Simulation summary

## amorphous SiOCN with 11% H (modelled as Si40O40N18C10H14), reaction Si-N + CH3OH → Si-OCH3 + H-N of one molecule with one Si-N bond, at one 1.72 Å bond picked as typical, with the attacked Si bonded to 2 O and 2 N, and the leaving N to 3 Si at angles of 122° and 127° to the bond, with the molecule beside it, before it reacts
r2SCAN+rVV10 results
remark: the glass is a bond-switching model
distance from the attacked Si to the leaving N: 1.73 Å
distance from the attacked Si to the molecule's O: 4.31 Å
distance from the molecule's O to the transferred H: 0.97 Å
distance from the leaving N to the transferred H: 3.50 Å